Sr3Pd2Cu3 (Cmcm), (001) surface
functional: RPA, on RPBE's structures
H adsorption energy (RPA): -0.27 eV
E_ads^RPA(CO): -1.08 eV
E_ads(H) − E_ads(CO) (RPA): 0.80 eV

Pd₄GeSi (Pnma)
functional: r2SCAN
bulk modulus B_0: 173 GPa

BaAu3Bi3 (P63/m)
functional: r2SCAN
cell volume per atom: 28.6 Å3/atom

MoCoB (Pnma), (001) surface, no spin
functional: r2SCAN
work function Φ: 4.63 eV